Simulation summary

rock-salt CaTe in Fm-3m (at 1.5 GPa) was studied in DFT (PBEsol), where its enthalpy difference with respect to the NiAs-type structure equals -41.29 meV atom⁻¹.